Computed values

When a Zr atom (bonded to 4 I) of gaseous zirconium tetraiodide (ZrI4) (isolated gas-phase molecule) is calculated with all-electron r2SCAN ΔSCF on r2SCAN+rVV10 geometries (remark: its lab check passed, but lacked some of these elements; less sure for a transition metal in a compound), the EB(Zr 3d5/2) − EB(Zr 3d5/2 of Zr bonded to 4 Cl in gas-phase ZrCl₄) is -1.24 eV.
We ran HSE06 ΔSCF on r2SCAN+rVV10 geometries on a Zr atom (in C3H9NOZr; bonded to N and O, and to 3 O of the surface) of the adsorbed product of the step (O)2Zr(NEtMe)2* + H2O → (O)2Zr(NEtMe)(OH)* + HNEtMe (earlier: Zr(NEtMe)4 binds at O-H and loses NEtMe as HNEtMe, then the grafted group loses NEtMe as HNEtMe to another O-H) on (1̄11)-oriented monoclinic ZrO₂ after surface hydroxylation (4.5 × 10¹⁴ OH/cm² in bridging sites) (areal coverage of 0.75 per square nanometer) (remark: its lab check passed, but had no case like this; the product may have lower forms; less sure for a transition metal in a compound) and found that its binding energy offset of the zirconium 3d5/2 photoemission peak from the substrate's own peak is -0.73 eV.
We ran r2SCAN ΔSCF on r2SCAN+rVV10 geometries on a Zr atom (in Cl2Zr; bonded to 2 Cl, and to 3 N of the surface) of reacted ZrCl4 (split into Cl2Zr (on N and Si) and 2 × Cl (on Si)) on bare β-Si3N4(10-10) (coverage 0.76 per nm²) (remark: not checked against measurements; other products may be lower; less sure, as electrons probably drifted into a level that the hole pulls down; less sure for a transition metal in a compound) and found that its EB(Zr 3d5/2) − EB(Zr 3d5/2 of Zr bonded to 4 Cl in gas-phase ZrCl₄) is -1.81 eV and its final-state effect on the Zr 3d5/2 core-electron binding energy shift from Zr bonded to 4 Cl in gaseous ZrCl₄ is -2.05 eV.
We ran RPBE ΔSCF on r2SCAN+rVV10 geometries on a Zr atom (bonded to 4 N, and to Si of the surface) of intact adsorbed Zr(NMe2)4 on clean (001) face of TiSi₂ in the C54 structure (areal coverage of 0.64 per square nanometer) (remark: not checked against measurements; the thin slab distorts; the surface is metastable, as it has a lower form; a bond of the surface opens; less sure for a transition metal in a compound) and found that its core-level Zr 3d5/2 binding-energy shift (relative to Zr bonded to 4 N in gaseous Zr(NMe2)4, after adding the adsorbate-free surface's work function) is -1.00 eV.